Computed values

Crystal  Space group  System  Method  Remark  E_form [eV/atom]
Pb2ZrO4  I4/mmm  -  LDA  -  -2.27
ordered Zr0.5Ti0.5Si0.75Ge0.25Te  Pm  -  r2SCAN  doubtful: it includes the strain energy of another functional's geometry  -0.74
Hg3S2Se  P-4m2  P-4m2 chemical order, 22% hetero-pairs  PET-OMat-S (machine-learned potential)  -  -0.14
Al7N3As3Sb  Imm2  -  LDA  doubtful: it includes the strain energy of another functional's geometry  -0.70
In6N3As2Sb  Cm  -  PET-MAD-S 1.6 (machine-learned potential)  -  -0.03
ordered Ta0.5Nb0.5W2Mo  P-4m2  -  AM05  doubtful: it includes the strain energy of another functional's geometry  -0.08
ScNbCN  P-6m2  -  RPA@r2SCAN  -  -1.16
C7H5N  Pc  -  LDA  doubtful: it includes the strain energy of another functional's geometry  0.19